Within DFT-PBEsol, Au2CdGeTe4 (Amm2) is found to have a density of states within about 0.4 eV of the Fermi level of 0.412 states/eV per atom and an energy relative to the I-42m order of 35.07 meV/atom.
Within LAK, Ir10TaTi (Pmmm) (+2% (001) biaxial strain) is found to have a density of states within about 0.4 eV of the Fermi level of 0.707 states/eV per atom.
Ni2Pt2Al5Si3 (Fmm2) was studied in DFT (r2SCAN), where its density of states within about 0.4 eV of the Fermi level equals 0.306 states/eV per atom.
Within DFT (LDA), C14H4Te12 (P-1) (at 3 GPa) is found to have a density of states within about 0.4 eV of the Fermi level of 0.117 states/eV per atom.
Within r2SCAN+SOC, ZrNbPd12Sb2 (I4/mmm) is found to have a density of states within about 0.4 eV of the Fermi level of 0.461 states/eV per atom.
SSe6TeTi4 (P1) (at the lattice parameters of Mo4Se6TeS) was studied in r2SCAN+D3(BJ)-ATM, where its density of states within about 0.4 eV of the Fermi level equals 0.305 states/eV per atom.
Within vdW-DF-C09, Cd6SrZn4 (P-6m2) is found to have a density of states within about 0.4 eV of the Fermi level of 0.280 states/eV per atom.
Within DFT (r2SCAN), CdO6TeTi (P-31m) is found to have a density of states within about 0.4 eV of the Fermi level of 0.390 states/eV per atom and an energy relative to the P312 order of 215.7 meV/atom.
AuNV3 (Pm-3m) was studied in DFT (r2SCAN), where its density of states within about 0.4 eV of the Fermi level equals 0.899 states/eV per atom.
Within LDA (VWN), Co9Ga2Zn (P4/mmm) is found to have a density of states within about 0.4 eV of the Fermi level of 1.505 states/eV per atom, a spin polarisation near the Fermi level of -68.67 % and a largest spin moment on one atom of 1.533 μB.
Within DFT (r2SCAN), CoNi2PtSi4 (Amm2) (Amm2 atomic arrangement with 60% mixed pairs) is found to have a density of states within about 0.4 eV of the Fermi level of 0.339 states/eV per atom and an energy relative to the I4mm order with 100% unlike pairs of -0.034 meV/atom.
CoNb15 (Cmmm) was studied in hybrid DFT (HSE06), where its density of states within about 0.4 eV of the Fermi level equals 0.961 states/eV per atom.
Within OFR2, CaS3V (Pnma) is found to have a density of states within about 0.4 eV of the Fermi level of 0.486 states/eV per atom, a spin polarisation near the Fermi level of 94.86 % and a largest spin moment on one atom of 1.247 μB.
Hf2N6NbV3 (P3m1) (at the lattice parameters of Cr3NbHf2N6) was studied in DFT (r2SCAN), where its density of states within about 0.4 eV of the Fermi level equals 0.567 states/eV per atom.
Co2Sn5Y4 (C2/m) ((010) plane strained biaxially by +1%, remaining dimensions unchanged) was studied in DFT-PBEsol, where its density of states within about 0.4 eV of the Fermi level equals 0.679 states/eV per atom, its energy relative to the unstrained cell equals 2.742 meV/atom and its mean in-plane stress, positive in tension equals 1.855 GPa.
VCoGe (Pnma) (+2% biaxial strain in the (100) plane) was studied in DFT (r2SCAN), where its density of states within about 0.4 eV of the Fermi level equals 0.880 states/eV per atom and its mean in-plane stress, positive in tension equals 6.728 GPa.
CoHf4P (P4/mcc) was studied in optB88-vdW, where its density of states within about 0.4 eV of the Fermi level equals 0.858 states/eV per atom.
Ru2Cu3PtAl6 (P4/mmm) was studied in DFT (r2SCAN), where its density of states within about 0.4 eV of the Fermi level equals 0.261 states/eV per atom, its shear modulus (Hill average) equals 76.36 GPa, its Young's modulus (Hill average) equals 199.2 GPa, its elastic constant C11 equals 239.4 GPa, its elastic constant C12 equals 127.7 GPa and its elastic constant C13 equals 144.0 GPa.
Ni4PdPt2 (C2/m) (ferromagnetic) was studied in DFT (LDA), where its density of states within about 0.4 eV of the Fermi level equals 1.586 states/eV per atom, its spin polarisation near the Fermi level equals -42.35 % and its largest spin moment on one atom equals 0.716 μB.
CoNiPd2Sb8 (P-1) ((001) plane strained biaxially by +1.5%, remaining dimensions unchanged) was studied in DFT (r2SCAN), where its density of states within about 0.4 eV of the Fermi level equals 0.442 states/eV per atom, its energy relative to the unstrained cell equals 6.912 meV/atom and its mean in-plane stress, positive in tension equals 3.192 GPa.
Co8NiRh2 (C2/m) was studied in SOGGA11, where its density of states within about 0.4 eV of the Fermi level equals 1.410 states/eV per atom, its spin polarisation near the Fermi level equals -39.92 % and its largest spin moment on one atom equals 1.705 μB.
Fe3InSn2 (P6/mmm) was studied in mTASK, where its density of states within about 0.4 eV of the Fermi level equals 0.383 states/eV per atom and its largest spin moment on one atom equals 2.634 μB.
Within DFT-PBEsol, B4CoFe2Ni (Cm) (remark: doubtful: it relaxed to a cell whose proportions differ from the given one's by over 8%) is found to have a density of states within about 0.4 eV of the Fermi level of 0.470 states/eV per atom, a spin polarisation near the Fermi level of -14.23 %, a largest spin moment on one atom of 0.757 μB and an energy relative to the Amm2 order of -4.489 meV/atom.
Within hybrid DFT (HSE06), Li2MgS6Y3 (C2/m) is found to have a density of states within about 0.4 eV of the Fermi level of 0.203 states/eV per atom, a shear modulus (Hill average) of 40.04 GPa, a Young's modulus (Hill average) of 99.39 GPa, a Poisson's ratio (Hill average) of 0.241, a longitudinal speed of sound in a polycrystal of 5.796 km/s and a transverse speed of sound in a polycrystal of 3.385 km/s.